SrCoMgGa2 in P4/mmm
functional: PBEsol
spectral reflectance at 589 nm: 51.25 %
refractive index at a wavelength of 589 nm: 4.075
absorption index k at 589 nm: 2.771
refractive index at a wavelength of 193 nm: 0.937
absorption index k at 193 nm: 1.991

Co3Pt2PdNi2 in Pmmm, -1.2% uniaxial strain along [001]
functional: PBEsol
spectral reflectance at 589 nm: 71.75 %
refractive index at a wavelength of 589 nm: 2.580
absorption index k at 589 nm: 4.870
refractive index at a wavelength of 193 nm: 1.211
absorption index k at 193 nm: 1.703